Calculated properties

r²SCAN predicts that interstitial Mo in Zn4SeS3 [P-43m] (an ordered alloy) has a Bader charge of the Mo atom (defect charge +3) of 1.28 e, a Bader charge of the Mo atom (defect charge +2) of 0.99 e, a Bader charge of the Mo atom (defect charge +1) of 0.72 e, a Bader charge of the Mo atom (defect charge 0) of 0.49 e and a Bader charge of the Mo atom (defect charge -1) of 0.61 e.

r2SCAN+rVV10 predicts that interstitial Mo in orthorhombic Sb2Se3 [Pnma] has a Bader charge of the Mo atom (defect charge +6) of 1.26 e, a Bader charge of the Mo atom (defect charge +5) of 1.27 e, a Bader charge of the Mo atom (defect charge +4) of 1.21 e, a Bader charge of the Mo atom (defect charge +3) of 1.13 e, a Bader charge of the Mo atom (defect charge -2) of 0.78 e and a Bader charge of the Mo atom (defect charge -3) of 0.67 e.